Calculated properties

Formula	Case	Method	Remark	Result
amorphous SiO2 with 4.1×10¹⁴ OH/cm²	reaction O-H* + MoO2Cl2 → O-MoO2Cl* + HCl at a full inhibitor layer of (dimethylamino)dimethyl(octyl)silane (bound by SiMe2(nOct)(NMe2) + H* → SiC10H23* + C2H7N; 2.8 per nm²), less one molecule per cell,, cell footprint 1.45 nm², gas pressure set to 10 Pa	transition-state theory on ωB97M-V//r2SCAN+rVV10	not checked against measurements; one patch of a glass that a learned potential made; the reference layer relaxed to a lower form; the slab has a lower form; with estimated vibrations	Arrhenius Ea of the reaction from the adsorbed state at 400 °C 1.06 eV; log10 of the first-order rate constant for reaction of the adsorbed species, in s⁻¹, at 400 °C 5.3; log10 of the back-reaction rate constant in s⁻¹ at 400 °C 11.2; log10 of the reaction probability at 400 °C -7.9
hydroxyl-covered (-111) face of monoclinic-phase HfO2 with 2.3 singly coordinated and 2.3 bridging OH species per nm²	reaction O-[C3H9Si]* + MoO2Cl2 → O-MoO2Cl* + [C3H9Si]Cl at a full inhibitor layer of (dimethylamino)trimethylsilane (bound by SiMe3(NMe2) + H* → SiC3H9* + C2H7N; 3.1 per nm²), cell footprint 1.31 nm², gas pressure set to 10 Pa	transition-state theory on ωB97M-V//r2SCAN+rVV10	not checked against measurements; an unconfirmed saddle; with estimated vibrations	Arrhenius Ea of the reaction from the adsorbed state at 400 °C 0.84 eV; log10 of the first-order rate constant for reaction of the adsorbed species, in s⁻¹, at 400 °C 4.5; log10 of the back-reaction rate constant in s⁻¹ at 400 °C 0.3; log10 of the reaction probability at 400 °C -9.9
Pt (111), bare	reaction [C4H7O]* + MoO2Cl2 → Cl* + [C4H7O]MoO2Cl* at a full inhibitor layer of butanal (bound by butanal → C4H7O* + ½ H2; 5.4 per nm²), less one molecule per cell,, cell footprint 1.67 nm², gas pressure set to 10 Pa	transition-state theory on r2SCAN+rVV10	not checked against measurements; from a constrained structure, not a true saddle; the reference layer relaxed to a lower form; the top may be a constrained point on the way into the layer; with estimated vibrations	Arrhenius Ea of the reaction from the adsorbed state at 400 °C 0.62 eV; log10 A (s⁻¹), reaction from the adsorbed state, 400 °C 13.2; log10 of the first-order rate constant for reaction of the adsorbed species, in s⁻¹, at 400 °C 8.6; log10 of the back-reaction rate constant in s⁻¹ at 400 °C 11.1; log10 of the site-normalized forward reaction rate in s⁻¹ at 400 °C, treating the reaction as irreversible 0.1
OH-terminated wz-CoO(0001), 5.7 bridge-bonded OH per nm², a model for cobalt's native oxide	reaction O-H* + HfCl4 → O-HfCl3* + HCl at a full inhibitor layer of 3-hexyne (bound by hexyne + H* → C6H11*; 2.8 per nm²), cell footprint 1.40 nm², gas pressure set to 10 Pa	transition-state theory on rev-vdW-DF2//r2SCAN+rVV10	not checked against measurements; from a constrained structure, not a true saddle; the true top may be higher; this method nearly closes the oxide's gap; with estimated vibrations	Arrhenius Ea of the reaction from the adsorbed state at 250 °C 0.82 eV; log10 of the first-order rate constant for reaction of the adsorbed species, in s⁻¹, at 250 °C 3.7; log10 of the reaction probability at 250 °C -10.8
bare W-terminated (0001) surface of WC	reaction HfCl4 → HfCl3* + Cl* at a full inhibitor layer of (dimethylamino)trimethylsilane (bound by SiMe3(NMe2) → SiC4H12N* + CH3*; 1.1 per nm²), cell footprint 0.88 nm², gas pressure set to 10 Pa	transition-state theory on optB88-vdW//r2SCAN+rVV10	not checked against measurements; with estimated vibrations	Arrhenius Ea of the reaction from the adsorbed state at 250 °C 0.16 eV; log10 of the first-order rate constant for reaction of the adsorbed species, in s⁻¹, at 250 °C 11.6; log10 of the back-reaction rate constant in s⁻¹ at 250 °C 12.7; log10 of the site-normalized forward reaction rate in s⁻¹ at 250 °C, treating the reaction as irreversible 4.1
amorphous Al2O3 with 7.2×10¹⁴ OH/cm²	reaction O-H* + MoCl5 → O-MoCl4* + HCl at a full inhibitor layer of trimethoxy(phenyl)silane (bound by SiPh(OMe)3 + H* → SiC8H11O2* + CH4O; 1.8 per nm²), less one molecule per cell,, cell footprint 1.11 nm², gas pressure set to 10 Pa	transition-state theory on rev-vdW-DF2//r2SCAN+rVV10	not checked against measurements; one patch of a glass that a learned potential made; the slab has a lower form; with estimated vibrations	Arrhenius Ea of the reaction from the adsorbed state at 400 °C 0.65 eV; log10 of the first-order rate constant for reaction of the adsorbed species, in s⁻¹, at 400 °C 8.3; log10 of the back-reaction rate constant in s⁻¹ at 400 °C 8.7; log10 of the reaction probability at 400 °C -0.1
W (110), bare	reaction [C7H5O2]* + MoCl5 → Cl* + [C7H5O2]MoCl4* at a full inhibitor layer of benzoic acid (bound by PhCOOH → C7H5O2* + ½ H2; 2.0 per nm²), cell footprint 1.48 nm², gas pressure set to 10 Pa	transition-state theory on r2SCAN+rVV10	not checked against measurements; from a constrained structure, not a true saddle; with estimated vibrations	Arrhenius Ea of the reaction from the adsorbed state at 400 °C 0.74 eV; log10 A (s⁻¹), reaction from the adsorbed state, 400 °C 13.2; log10 of the first-order rate constant for reaction of the adsorbed species, in s⁻¹, at 400 °C 7.6; log10 of the back-reaction rate constant in s⁻¹ at 400 °C 8.3; log10 of the site-normalized forward reaction rate in s⁻¹ at 400 °C, treating the reaction as irreversible 4.1
TiN(111) capped by 1 ML O in the next-layer N positions, with one in three O bearing H	reaction O-H* + Hf(MeCp)2Me(OMe) → O-Hf(MeCp)2(OMe)* + CH4 (Hf(MeCp)2Me(OMe) = methoxo(methyl)bis(methylcyclopentadienyl)hafnium), cell footprint 1.62 nm², gas pressure set to 10 Pa	transition-state theory on rev-vdW-DF2//r2SCAN+rVV10	this method missed its lab check on sticking probabilities; a lower path may exist	Arrhenius Ea of the reaction from the adsorbed state at 250 °C 0.89 eV; log10 of the first-order rate constant for reaction of the adsorbed species, in s⁻¹, at 250 °C 3.8; log10 of the back-reaction rate constant in s⁻¹ at 250 °C -3.8; log10 of the reaction probability at 250 °C -6.2